DFT results

- initially bare Rh(100), after adsorbing 10.5 O per nm², reaction O(g) → O(surface), 1.15 nm² cell: rev-vdW-DF2//r2SCAN+rVV10 (remark: r2SCAN+rVV10 missed its lab check; a rebuilt layer, which a real surface needn't reach) mean reaction energy (from zero up to this coverage) -4.90 eV
- one N atom filling a single Al vacancy 4.2 Å beneath the Al/Ru-terminated (110) facet of RuAl, N relaxes off the site: rev-vdW-DF2 (remark: this method missed its lab check on pure metals) substitution energy (N taken from gaseous NH3 minus 3/2 H2, Al returned to solid Al) 4.42 eV
- hydroxylated monoclinic HfO2(-111), with 2.3 terminal OH and 2.3 bridging OH per nm², O atom (bonded to Mo) of intact adsorbed MoO2Cl2, coverage 0.76 per nm²: r2SCAN+rVV10 bond length O-Mo 1.67 Å, height above the adsorbate-free surface's top heavy atom 1.6 Å
- S substituting for Ru at the coincidence interface of RuAl(110) with Ti-terminated TiN(111), one solute atom per 1.64 nm², matched at 13:21 surface cells, rotated by 11.3°, TiN strained by 1.7% and -1.2%: r2SCAN (remark: not checked against measurements; an idealized interface, with no sites tried inside the TiN) segregation energy from a substitutional site in bulk RuAl (negative if bound) (most stable site) -1.36 eV
- gas-phase dissociation BMe2(NCO) → BMe2 + NCO: B2GP-PLYP-D3(BJ)//ωB97X-D3(BJ) (remark: not checked against measurements) bond dissociation energy at 0 K 5.93 eV
- the gas-phase dissociative electron attachment e⁻ + SiCl(NH2)2 → SiCl(NH2)⁻ + NH2: PBE0-D3(BJ)//ωB97X-D3(BJ) (remark: not checked against measurements) thermochemical threshold energy at 0 K 2.30 eV
- Si–N bond cleavage by HF$_{2}$⁻ at Si(NH$_{2}$)$_{2}$-NH in the Si(NH$_{2}$)$_{2}$NH(SiH$_{2}$NH)$_{2}$ ring (silicon nitride cluster model) in aqueous solution, 3 further explicit waters, etchant at 1 mol/L, associative path: r2SCAN-D4/SMD//B3LYP-D4 (remark: this method missed its lab check) Gibbs energy of the reactant complex relative to the separated reactants (25 °C) 11.6 kJ/mol, Gibbs energy of the first transition state relative to the separated reactants (Si-F forms, 25 °C) 27.4 kJ/mol, Gibbs energy of the first intermediate relative to the separated reactants (adduct, 25 °C) -1.9 kJ/mol, Gibbs energy of the second intermediate relative to the separated reactants (adduct, 25 °C) 33.5 kJ/mol, Gibbs energy of the third intermediate relative to the separated reactants (adduct, 25 °C) 7.5 kJ/mol, Gibbs energy of the fourth transition state relative to the separated reactants (Si-N breaks, 25 °C) 13.8 kJ/mol
- gas-phase dissociative electron attachment e⁻ + SnF4(OMe2) → SnF3(OMe2) + F⁻: B2GP-PLYP-D3(BJ)//ωB97X-D3(BJ) (remark: not checked against measurements) thermochemical threshold energy at 0 K 1.38 eV
- C-doped t-ZrO$_{2}$ (P42/nmc, 6.25% C on cation sites), stress-free, one quasi-random Zr30C2O64 cell: r2SCAN (remark: the same calculation in r2SCAN+rVV10 missed its lab check; the tetragonal cell is distorted, and is tetragonal only on average) mean static permittivity (at fixed strain) 30.1, lowest principal static permittivity (at fixed strain) 23.2, middle principal static permittivity (at fixed strain) 32.0, highest principal static permittivity (at fixed strain) 35.2
- amorphous ternary oxide containing gallium and zinc in a mole ratio of 2 to 1, Zn atom (bonded to 3 O; to 4 O without the defect; 1.53 Å from the defect) at an O vacancy holding one H (charge -1; as H on metal; the missing O was bonded to 2 Ga and 1 Zn; nearest metals Ga at 1.4 Å, Zn at 1.5 Å, Ga at 2.1 Å, Zn at 3.1 Å and Ga at 3.3 Å): r2SCAN (remark: such values missed their lab check; a learned potential made the glass; metals trap two of the electrons, and in HSE06 such forms are almost never as stable as charge +1) quadrupole coupling C_Q of ⁶⁷Zn 15.4 MHz, field-gradient asymmetry η 0.52
- Si-O bond breaking by HF(aq) in SiO$_{2}$ modeled as a Si(OH)$_{3}$-OSiH$_{3}$ cluster, 2 further explicit waters, etchant at 1 mol/L, associative path: ωB97M-V/SMD//B3LYP-D4 (remark: this method missed its lab check; the change with temperature is unreliable) Gibbs energy barrier at 80 °C (largest rise from the reactants or any minimum reached first) 73.1 kJ/mol, log10 of the Eyring rate per bond in s⁻¹ (80 °C, 1 mol/L of etchant) 2.0
- the gas-phase dissociation ZnH(SH)⁻ → ZnH + SH⁻: ωB97M-V//ωB97X-D3(BJ) (remark: not checked against measurements) dissociation energy at 0 K 1.53 eV
- bare W(110), reaction SiH2(NEt2)2 → SiH(NEt2)2* + H* (SiH2(NEt2)2 = bis(diethylamino)silane), 1.13 nm² cell, gas at 10 Pa: transition-state theory on r2SCAN+rVV10 (remark: this method missed its lab check on sticking probabilities) log10 of the reverse rate constant in s⁻¹ (250 °C) 9.8, log10 of the reaction probability per collision (250 °C) 0.0
- a-SiO$_{2}$ (4.1 OH/nm²), reaction C4H12NOSi* + H* → C4H13NOSi at a full inhibitor layer of bis(dimethylamino)dimethylsilane (bound by SiMe2(NMe2)2 + H* → SiC4H12N* + C2H7N; 2.1 per nm²), 1.45 nm² cell: ωB97M-V//r2SCAN+rVV10 (remark: r2SCAN+rVV10 missed its lab check on layers' densities and losses; one patch of a glass that a learned potential made; the slab has a lower form) reaction energy (to the separated products) 2.58 eV
- cubic Pt$_{3}$Bi$_{2}$S$_{2}$ [I2$_{1}$3], r2SCAN structure: r2SCAN with spin–orbit coupling mean Fermi velocity 5.19 ×10⁵ m/s
- Cl atom loss from gaseous WF$_{3}$Cl$_{3}$ to form WF$_{3}$Cl$_{2}$: B2GP-PLYP-D3(BJ)//ωB97X-D3(BJ) (remark: not checked against measurements) bond dissociation energy at 0 K 2.76 eV
- In at the Σ9 symmetric tilt boundary with GB plane (114) and tilt axis [1-10] in bcc Mo, substituting on the most open Mo site, one solute atom per 0.84 nm²: r2SCAN (remark: this method missed its lab check) segregation energy from a substitutional site in bulk Mo (negative if bound) -1.45 eV
- first transition state of Ge-O bond breaking in the aqueous etching of GeO$_{2}$ by HF (modeled with the GeCl(OH)$_{2}$-OGeH$_{3}$ cluster), 3 further explicit waters, etchant at 1 mol/L, associative path; at this point: Ge-F forms and 2 H transfers: B3LYP-D4/C-PCM Ge-O distance (bond to the leaving group) 1.764 Å, magnitude of the imaginary frequency 149 cm-1, Ge-F distance (forming bond) 2.415 Å, angle between the forming bond and the bond to the leaving group 84 degrees
- dissociative electron capture by gaseous SnBr$_{2}$ to give SnBr⁻ and atomic bromine: ωB97M-V//ωB97X-D3(BJ) (remark: not checked against measurements) thermochemical threshold energy at 0 K 1.87 eV
- formation of RuF4* and SiH3F* from RuF5* and SiH3* on the Ru/Si-terminated (110) facet of CsCl-structured RuSi: optB88-vdW//rev-vdW-DF2 (remark: the same calculation in rev-vdW-DF2 missed its lab check; the saddle has no imaginary mode on a rigid slab; further bonds break past the saddle) activation barrier from the separately adsorbed reactants 1.20 eV
- Si$_{0.5}$Ge$_{0.5}$(100)-(2×1):H surface (one H on each dimer atom) with 13.1 O per nm² then adsorbed, reaction 1/2 O2(g) → O(surface), 1.23 nm² cell: HSE06//r2SCAN+rVV10 (remark: r2SCAN+rVV10 missed its lab check on metals; a rebuilt layer, which a real surface needn't reach; one random arrangement of the alloy) mean reaction energy (from zero up to this coverage) -3.70 eV, mean reaction energy (from 6.5 per nm² up to this coverage) -3.76 eV
- one silver atom incorporated on the iridium sublattice of IrAl at 4.4 Å below the Al/Ir-terminated (110) face: rev-vdW-DF2 height of Ag above the clean surface's top atoms -4.38 Å, displacement of Ag from the lattice site 0.05 Å, distance from Ag to the nearest Al 2.65 Å, distance from Ag to the nearest Ir 2.97 Å, Bader charge of Ag -0.82 e, largest displacement of a host atom 0.09 Å
- amorphous InGaZnO_x (In/Ga/Zn molar ratio 3/1/2), hydroxyl's O at interstitial H (charge +1): LAK with a full core hole on r2SCAN geometries (remark: such values missed their lab check; a learned potential made the glass; some sites include a lasting rearrangement of the glass) shift of the centroid of the O K-edge absorption (relative to the same atom without the defect, mean over 16 sites) 0.95 eV, shift of the centroid of the O K-edge absorption (relative to the same atom without the defect, lowest of 16 sites) 0.71 eV, shift of the centroid of the O K-edge absorption (relative to the same atom without the defect, highest of 16 sites) 1.22 eV, scatter (1σ) of the shift of the centroid of the O K-edge absorption (over 16 sites) 0.19 eV, shift of the centroid of the O K-edge absorption (relative to the same atom without the defect, mean over the 6 sites where it's bonded to 2 In and 1 Zn) 0.90 eV, shift of the centroid of the O K-edge absorption (relative to the same atom without the defect, mean over the 3 sites where it's bonded to 3 In) 1.04 eV
- clean TiN(100) surface, O atom (bonded to H and C; donating an H bond to N) of intact adsorbed HCOOH, coverage 0.86 per nm²: RPBE ΔSCF on r2SCAN+rVV10 geometries (remark: its lab check passed, but had no case like this; at best metastable, as a reacted form is lower) core-level O 1s binding energy (from the Fermi level, calibrated to one measured line) 533.28 eV